First-principles data

* hydroxylated monoclinic HfO2(-111) with 2.3 terminal and 2.3 bridging OH/nm², reaction O-H* + InMe3 → O-InMe2* + CH4 (first ligand exchange), A = 1.31 nm² per surface cell: r²SCAN+rVV10 (remark: this method missed its lab check on barriers) activation barrier relative to the adsorbed state 0.69 eV, transition-state energy relative to the separated reactants -0.74 eV, ΔE‡_rev (adsorbed products) 1.39 eV, max(Ej − Ei) over all states i and later states j of the reaction path, including the desorbed state 0.69 eV
* α-cristobalite SiO2(101) terminated by 4.9 non-geminal single silanol groups per nm², reaction O-Sb(NMe2)2* + H → O-Sb(NMe2)(NMeCH2)* + H2 (hydrogen abstraction by a radical; following O-H* + Sb(NMe2)3 → O-Sb(NMe2)2* + HNMe2; the grafted Sb is bonded to one O of the surface), A = 1.63 nm² per surface cell: ωB97M-V//r²SCAN+rVV10 (remark: not checked against measurements) activation barrier relative to the adsorbed state 0.08 eV, transition-state energy relative to the separated reactants 0.25 eV, barrier for the back reaction out of an intermediate 0.76 eV, max(Ej − Ei) over all states i and later states j of the reaction path, including the desorbed state 0.25 eV
* GaP(110) at zero adsorbate coverage, etch step (*F)(*PH)GaF2 → the surface without it + GaF3(g) (GaF3 leaving; once the site has reacted with 3 HF), surface area of 1.25 nm² per cell: HSE06-D3(BJ)//r²SCAN+rVV10 (remark: not checked against measurements; it's only for a move to another site; the saddle may be that of another motion) Ea 0.55 eV, barrier for the reverse step, starting from the adsorbed products 0.50 eV, largest cumulative energy rise from any state to a later one on the reaction and desorption pathway 2.15 eV
* 2×1-reconstructed Si0.5Ge0.5(100) surface, one Cl per dimer atom, etch step (*Ge)SiCl3 + Cl(g) → *Ge• + SiCl4(g) (Cl• breaking the last Si-Ge back bond, from the Si side; once the site has reacted with 2 Cl2), at a site where one Si atom starts bonded to Cl at 2.07, Cl at 2.07, Cl at 2.09, Cl at 2.68, Ge at 2.55 Å, 1.22 nm² cell: r²SCAN+rVV10 (remark: this method missed its lab check on barriers; includes the strain of a crowded layer; one random arrangement of the alloy; semilocal DFT tends to lower or remove radicals' barriers) activation barrier relative to the adsorbed state 0.39 eV
* amorphous phase of Na2Si2O5, reaction Na-O + NH3 → Na-NH2 + H-O of one molecule with one Na-O bond, single 2.2 Å Na–O bond, a low-TS, low-product choice, attacked Na linked to 3 O, leaving O linked to 1 Si and 2 Na at angles of 87° and 145° to the bond: PBE0-D3(BJ) on r²SCAN+rVV10 geometries (remark: barely checked against measurements; a learned potential made the glass; other bonds change too; probably about 0.2 eV too low, to judge by coupled cluster on molecules; the search is unsure in glasses with a metal) activation energy relative to the molecule's lowest-energy state next to the bond 1.03 eV
* H-terminated Ge(001)-(2×1) except at the reaction site, reaction SiH2Cl2(g) → SiH2Cl* + Cl* (dissociative adsorption; SiH2Cl goes to the Ge atom and Cl to the B atom) at the two atoms of one dimer (bare Ge and bare B), A = 2.56 nm² per surface cell: RPBE//r²SCAN+rVV10 (remark: r2SCAN+rVV10 missed its lab check on barriers) activation barrier relative to the adsorbed state 0.29 eV, transition-state energy relative to the separated reactants 0.65 eV, overall energy barrier (largest rise from any state to a later one) 0.65 eV
* (2×1) Ge(100) with one iodine atom chemisorbed on each atom of the surface dimers, etch step (*Ge)2(*GeI)GeI + I2(g) → (*Ge)(*GeI)GeI2 + *GeI (I2 breaking the Ge-Ge back bond), simulation cell of 1.28 nm²: r²SCAN+rVV10 (remark: this method missed its lab check on barriers; a barrierless path may exist; a higher saddle may lie on the way; a lower path may exist; the saddle may be that of another motion) activation barrier relative to the adsorbed reactants 2.11 eV, transition-state energy relative to the separated reactants 1.77 eV, Ea (reverse) 0.30 eV, overall energy barrier (largest rise from any state to a later one) 2.11 eV
* Ru(10-10) with 1.1 F per nm² on its terrace, etch step *RuF4 + *F → RuF5(g) (the Ru is an adatom, and takes F from the terrace), 0.92 nm² cell: rev-vdW-DF2//r²SCAN+rVV10 (remark: not checked against measurements; its electronic state is in doubt; other bonds change too; r2SCAN+rVV10's magnetism here may be an artefact) Ea from the initial state of the path 1.03 eV, barrier for the reverse step, starting from the adsorbed products 0.91 eV
* H-covered Si(001)-2×1, strained by −1.5% in its plane, reaction H* + H* → H2(g) (recombinative desorption; both atoms leave one Si atom) with both atoms from the first of two neighbouring top atoms that aren't dimerised (SiH-H and SiH-H), A = 2.29 nm² per surface cell: HSE06-D3(BJ)//r²SCAN+rVV10 (remark: r2SCAN+rVV10 missed its lab check on barriers; a higher saddle may lie on the way) Ea 1.83 eV, ΔE‡_rev (adsorbed products) 0.00 eV
* InF3 (01-12), ligand transfer F* + B(CH3)3 → CH3* + BF(CH3)2, which hands CH3 to a top In atom (originally bonded to 6 F), surface area of 1.17 nm² per cell: HSE06-D3(BJ)//r²SCAN+rVV10 (remark: r2SCAN+rVV10 missed its lab check on barriers) activation barrier relative to the adsorbed state 0.11 eV, transition-state energy relative to the separated reactants -0.28 eV, barrier for the reverse step, starting from the adsorbed products 0.45 eV
* fluorinated α-Al2O3(0001), with 10.2 F per nm², ligand transfer F* + BCl3 → Cl* + BFCl2, which hands Cl to a top Al atom (originally bonded to 2 O and 2 F), 1.37 nm² cell: ωB97M-V//r²SCAN+rVV10 (remark: r2SCAN+rVV10 missed its lab check on barriers; a lower path may exist; the starting site has a lower form) activation barrier relative to the adsorbed state 0.07 eV, transition-state energy relative to the separated reactants -0.45 eV, barrier for the reverse step, starting from the adsorbed products 0.36 eV
* otherwise H-covered AlN(0001)-2×2 with N adatoms, reaction C2H5* + H* → C2H6(g) (recombinative desorption) at an adatom and the nearest rest atom (N-C2H5 and Al-H), 1.00 nm² cell: HSE06-D3(BJ)//r²SCAN+rVV10 (remark: r2SCAN+rVV10 missed its lab check on barriers; a lower path may exist) Ea 4.15 eV, ΔE‡_rev (adsorbed products) 2.64 eV